Computed values

| Formula | Symmetry | System | Functional | Seebeck coefficient at 300 K (doping 1e+18 per cm³) [μV/K] | Seebeck coefficient at 300 K (doping 1e+19 per cm³) [μV/K] |
|---|---|---|---|---|---|
| ordered Hg0.25Zn0.75Se | Pmn21, #31 | free carriers (electrons) | r²SCAN + spin-orbit coupling | -208 | -69 |